Simulation summary

monoclinic Cu₁₆Ta₃Nb₁₂WO₄₈ (C2, No. 5) by DFT-r2SCAN -> heat of formation -2.13 eV/atom
tetragonal LaMg₂Zn₄ (I4/mmm, No. 139) by DFT-r2SCAN -> heat of formation -0.26 eV/atom
monoclinic Al₂SiO₅ (C2/m, No. 12) by DFT-r2SCAN -> heat of formation -3.00 eV/atom [measured: Al2SiO5 (sillimanite, Pnma): formation enthalpy -2586.1 kJ/mol (298 K, assessed for consistency with phase equilibria)]
rhombohedral Pb₁₃Bi₁₀Te₁₅ (R3m, No. 160) by r2SCAN+rVV10 -> heat of formation -0.32 eV/atom
trigonal CsNaLa₂Th₅Sb₈ (P3̄m1, No. 164) by r2SCAN+rVV10 -> heat of formation -1.10 eV/atom
monoclinic diindium triselenide (Cm, No. 8) by r2SCAN+rVV10 -> heat of formation -0.67 eV/atom [measured: In2Se3 (hexagonal): formation enthalpy -343 kJ/mol]
orthorhombic BaAu₂SnSe₄ (C222₁, No. 20) by DFT-r2SCAN -> heat of formation -0.85 eV/atom
ZnInAlSnN4 (Pc) by DFT-r2SCAN -> heat of formation -0.47 eV/atom
trigonal Zn₃Zr₂TiN₆ (P31m, No. 157) by DFT-HSE06 -> heat of formation -0.98 eV/atom
TaGaB (Cmcm) by DFT-r2SCAN -> heat of formation -0.43 eV/atom
tetragonal KGeTe₂ (P4̄2₁c, No. 114) by DFT-PBEsol -> heat of formation -0.43 eV/atom
La3MoO7 (P212121) by r2SCAN+U -> heat of formation -3.32 eV/atom
CsPt5PbTe2 (Cmmm) by DFT-r2SCAN -> heat of formation -0.38 eV/atom
tetragonal Lu₂MgPd₂ (P4/mbm, No. 127) by DFT-r2SCAN -> heat of formation -0.78 eV/atom
KTaWMoSe6 (P-6), no spin by r2SCAN+rVV10 -> heat of formation -0.91 eV/atom
tetragonal Pt₃Pb₃Bi₄ (P4/m, No. 83) by DFT-r2SCAN -> heat of formation -0.17 eV/atom